{"formula": "ZnPtTaLi", "sg": "F-43m", "xc": "PET-OMat-S (machine-learned potential)", "shear modulus (Hill average) [GPa]": 67.72, "Young's modulus (Hill average) [GPa]": 177.9, "elastic constant C11 [GPa]": 199.7, "elastic constant C12 [GPa]": 138.8, "elastic constant C44 [GPa]": 114.7, "Poisson's ratio (Hill average)": 0.314}
{"formula": "Sc2FeAl4Ge2", "sg": "I4/mmm", "xc": "MACE-MPA-0 (machine-learned potential)", "shear modulus (Hill average) [GPa]": 55.96, "Young's modulus (Hill average) [GPa]": 140.9, "elastic constant C11 [GPa]": 180.4, "elastic constant C12 [GPa]": 65.85, "elastic constant C13 [GPa]": 53.51, "elastic constant C33 [GPa]": 172.1}
{"formula": "Y5Sc3Sb8", "sg": "R-3m", "xc": "MACE-MPA-0 (machine-learned potential)", "shear modulus (Hill average) [GPa]": 37.38, "Young's modulus (Hill average) [GPa]": 93.06, "elastic constant C11 [GPa]": 108.1, "elastic constant C12 [GPa]": 31.50, "elastic constant C13 [GPa]": 42.96, "elastic constant C33 [GPa]": 95.79}
{"formula": "Sn4Pd3", "sg": "C2/m", "xc": "SevenNet-0 (machine-learned potential)", "shear modulus (Hill average) [GPa]": 17.78, "Young's modulus (Hill average) [GPa]": 49.96, "Poisson's ratio (Hill average)": 0.405, "longitudinal speed of sound in a polycrystal [km/s]": 3.549, "transverse speed of sound in a polycrystal [km/s]": 1.419, "elastic Debye temperature [K]": 172.6}
{"formula": "Zr7Mg", "sg": "Immm", "xc": "MACE-MPA-0 (machine-learned potential)", "shear modulus (Hill average) [GPa]": 33.87, "Young's modulus (Hill average) [GPa]": 89.02, "Poisson's ratio (Hill average)": 0.314, "longitudinal speed of sound in a polycrystal [km/s]": 4.604, "transverse speed of sound in a polycrystal [km/s]": 2.397, "elastic Debye temperature [K]": 279.4}
{"formula": "Bi2Ti3ScP2", "sg": "P-3m1", "case": "P3m1 site ordering, fraction of unlike pairs = 2%", "xc": "PBEsol", "shear modulus (Hill average) [GPa]": 48.99, "Young's modulus (Hill average) [GPa]": 127.0, "highest zone-centre vibration of the computed cell [cm⁻¹]": 417.7, "Poisson's ratio (Hill average)": 0.296, "longitudinal speed of sound in a polycrystal [km/s]": 4.819, "transverse speed of sound in a polycrystal [km/s]": 2.595}
{"formula": "GaNi12Fe2Ge", "sg": "I4/mmm", "xc": "PET-OMat-S (machine-learned potential)", "shear modulus (Hill average) [GPa]": 86.48, "Young's modulus (Hill average) [GPa]": 224.2, "elastic constant C11 [GPa]": 316.2, "elastic constant C12 [GPa]": 85.63, "elastic constant C13 [GPa]": 148.8, "elastic constant C33 [GPa]": 251.1}
{"formula": "SrPdPO6", "sg": "P312", "xc": "SevenNet-0 (machine-learned potential)", "shear modulus (Hill average) [GPa]": 37.48, "Young's modulus (Hill average) [GPa]": 99.94, "elastic constant C11 [GPa]": 205.4, "elastic constant C12 [GPa]": 127.0, "elastic constant C13 [GPa]": 53.23, "elastic constant C33 [GPa]": 108.3}
{"formula": "ScAg5As", "sg": "P4/mmm", "xc": "MACE-MPA-0 (machine-learned potential)", "shear modulus (Hill average) [GPa]": 17.77, "Young's modulus (Hill average) [GPa]": 49.10, "elastic constant C11 [GPa]": 83.00, "elastic constant C12 [GPa]": 58.97, "elastic constant C13 [GPa]": 63.03, "elastic constant C33 [GPa]": 88.20}
{"formula": "IrNi8", "sg": "I4/mmm", "xc": "SevenNet-l3i5 (machine-learned potential)", "shear modulus (Hill average) [GPa]": 87.42, "Young's modulus (Hill average) [GPa]": 233.7, "elastic constant C11 [GPa]": 390.8, "elastic constant C12 [GPa]": 125.3, "elastic constant C13 [GPa]": 201.0, "elastic constant C33 [GPa]": 308.9}
{"formula": "Ca3CdO", "sg": "Pm-3m", "xc": "PBEsol", "remark": "doubtful", "shear modulus (Hill average) [GPa]": 32.46, "Young's modulus (Hill average) [GPa]": 80.22, "elastic constant C11 [GPa]": 78.34, "elastic constant C12 [GPa]": 36.70, "Poisson's ratio (Hill average)": 0.236, "longitudinal speed of sound in a polycrystal [km/s]": 5.056}
{"formula": "Ba2Al2O5", "sg": "P4/mmm", "case": "at 20 GPa", "xc": "PET-MAD-S 1.6 (machine-learned potential)", "shear modulus (Hill average) [GPa]": 104.4, "Young's modulus (Hill average) [GPa]": 269.7, "elastic constant C11 [GPa]": 313.6, "elastic constant C12 [GPa]": 224.3, "elastic constant C13 [GPa]": 137.7, "elastic constant C33 [GPa]": 324.9}